We ran transition-state theory on optB88-vdW//r2SCAN+rVV10 on the reaction Ru(tmm)(CO)3 → Ru(tmm)(CO)2* + CO (Ru(tmm)(CO)3 = tricarbonyl(trimethylenemethane)ruthenium) at a full inhibitor layer of acetylacetone (enol) (bound by Hacac + OH* → C5H7O2* + H2O; 2.8 per nm²), less one molecule per cell, on (0001) surface of wurtzite CoO bearing 5.7 bridging OH groups per square nanometre, representing cobalt native oxide (1.40 nm² supercell, gas pressure 10 Pa) (remark: not checked against measurements; from a constrained structure, not a true saddle; this method nearly closes the oxide's gap; with estimated vibrations) and found that its log₁₀ of the net reaction rate per surface site (s⁻¹) at 150 °C, side reactions ignored is -11.6, its log₁₀ of the net reaction rate per surface site (s⁻¹) at 250 °C, side reactions ignored is -9.5 and its log₁₀ of the net reaction rate per surface site (s⁻¹) at 350 °C, side reactions ignored is -8.1.
We ran transition-state theory on rev-vdW-DF2//r2SCAN+rVV10 on the reaction [C4H9S]* + MoCl5 → Cl* + [C4H9S]MoCl4 at a full inhibitor layer of butanethiol (bound by BuSH → C4H9S* + ½ H2; 5.7 per nm²), less one molecule per cell, on bare Ru(0001) (1.57 nm² cell, gas at 10 Pa) (remark: not checked against measurements; from a constrained structure, not a true saddle; the adsorbed precursor is ionized, so this holds only at about one per cell; the separated products may be too high; the top may be a constrained point on the way into the layer; with estimated vibrations) and found that its log₁₀ of the net reaction rate per surface site (s⁻¹) at 250 °C, side reactions ignored is -2.9, its log₁₀ of the net reaction rate per surface site (s⁻¹) at 400 °C, side reactions ignored is 0.5 and its log₁₀ of the net reaction rate per surface site (s⁻¹) at 550 °C, side reactions ignored is 1.5.
We ran transition-state theory on r2SCAN+rVV10 on the reaction O-H* + Mo(cht)(CO)3 → O-Mo(CO)3(cht·H)* (Mo(cht)(CO)3 = tricarbonyl(cycloheptatriene)molybdenum) at a full inhibitor layer of (dimethylamino)trimethylsilane (bound by SiMe3(NMe2) + H* → SiC3H9* + C2H7N; 2.8 per nm²) on amorphous SiO2 film surface with an areal OH density of 4.1/nm² (1.45 nm² supercell, gas pressure 10 Pa) (remark: not checked against measurements; an upper limit; from a constrained structure, not a true saddle; one patch of a glass that a learned potential made; the final products' energy is unknown; the slab has a lower form; the true top may be higher; with estimated vibrations) and found that its log₁₀ of the net reaction rate per surface site (s⁻¹) at 150 °C, side reactions ignored is -22.3, its log₁₀ of the net reaction rate per surface site (s⁻¹) at 250 °C, side reactions ignored is -18.3 and its log₁₀ of the net reaction rate per surface site (s⁻¹) at 350 °C, side reactions ignored is -15.6.
We ran transition-state theory on rev-vdW-DF2//r2SCAN+rVV10 on the reaction O-H* + MoO2Cl2 → O-MoO2Cl* + HCl at a full inhibitor layer of bis(dimethylamino)dimethylsilane (bound by SiMe2(NMe2)2 + 2 H* → SiC4H13N* + C2H7N; 2.0 per nm²), less one molecule per cell, on amorphous WO3 with 4.1 OH per nm² (a model of tungsten's native oxide) (1.46 nm² cell, gas at 10 Pa) (remark: not checked against measurements; from a constrained structure, not a true saddle; one patch of a glass that a learned potential made; with estimated vibrations) and found that its log₁₀ of the net reaction rate per surface site (s⁻¹) at 250 °C, side reactions ignored is 4.2, its log₁₀ of the net reaction rate per surface site (s⁻¹) at 400 °C, side reactions ignored is 3.9 and its log₁₀ of the net reaction rate per surface site (s⁻¹) at 550 °C, side reactions ignored is 3.3.
When the reaction MoO2Cl2 → MoO2Cl* + Cl* at a full inhibitor layer of thiophene (bound by thiophene → C4H3S* + ½ H2; 3.9 per nm²) on bare TiN(100) (1.78 nm² cell, gas at 10 Pa) is calculated with transition-state theory on rev-vdW-DF2//r2SCAN+rVV10 (remark: not checked against measurements; an unconfirmed saddle; its electronic state is in doubt; other bonds change too; the product can fall back, so it assumes a further step that takes 1 s; with estimated vibrations), the log₁₀ of the net reaction rate per surface site (s⁻¹) at 250 °C, side reactions ignored is 0.5, the log₁₀ of the net reaction rate per surface site (s⁻¹) at 400 °C, side reactions ignored is -2.8 and the log₁₀ of the net reaction rate per surface site (s⁻¹) at 550 °C, side reactions ignored is -4.8.
When the reaction AsH3 → AsH2* + H* (opening one of the surface's Si-Ge bonds) on Si0.5Ge0.5(100)-(2×1), with one H on each dimer atom (1.22 nm² cell, gas at 10 Pa) is calculated with transition-state theory on rev-vdW-DF2//r2SCAN+rVV10 (remark: this method missed its lab check on sticking probabilities; one random arrangement of the alloy), the log₁₀ of the net reaction rate per surface site (s⁻¹) at 150 °C, side reactions ignored is -17.4, the log₁₀ of the net reaction rate per surface site (s⁻¹) at 250 °C, side reactions ignored is -13.9, the log₁₀ of the net reaction rate per surface site (s⁻¹) at 350 °C, side reactions ignored is -11.4 and the log₁₀ of the net reaction rate per surface site (s⁻¹) at 450 °C, side reactions ignored is -9.7.
We ran transition-state theory on r2SCAN+rVV10 on the reaction Si-H* + MoCl5 → Si-Cl* + MoHCl4 at a full inhibitor layer of butylphosphonic acid (bound by BuPO3H2 + H* → PC4H10O3* + H2; 5.1 per nm²), less one molecule per cell, on Si(100)-(2×1), with one H on each dimer atom (1.18 nm² cell, gas at 10 Pa) (remark: not checked against measurements; a structure isn't fully relaxed; from a constrained structure, not a true saddle; with estimated vibrations) and found that its log₁₀ of the net reaction rate per surface site (s⁻¹) at 250 °C, side reactions ignored is -14.2, its log₁₀ of the net reaction rate per surface site (s⁻¹) at 400 °C, side reactions ignored is -11.1 and its log₁₀ of the net reaction rate per surface site (s⁻¹) at 550 °C, side reactions ignored is -9.1.
When the reaction [C5H13O2Si]* + HfCl4 → Cl* + [C5H13O2Si]HfCl3* at a full inhibitor layer of trimethoxy(propyl)silane (bound by Si(nPr)(OMe)3 + H* → SiC5H13O2* + CH4O; 2.3 per nm²) on hydroxylated ZrO2(-111) in the monoclinic phase, with 4.5 bridging OH/nm² (1.33 nm² supercell, gas pressure 10 Pa) is calculated with transition-state theory on optB88-vdW//r2SCAN+rVV10 (remark: not checked against measurements; from a constrained structure, not a true saddle; in the adsorbed product the ligand only bridges to the surface; other bonds change too; the constraint may raise the top; the product can fall back, so it assumes a further step that takes 1 s; with estimated vibrations), the log₁₀ of the net reaction rate per surface site (s⁻¹) at 150 °C, side reactions ignored is -11.1, the log₁₀ of the net reaction rate per surface site (s⁻¹) at 250 °C, side reactions ignored is -11.0 and the log₁₀ of the net reaction rate per surface site (s⁻¹) at 350 °C, side reactions ignored is -11.5.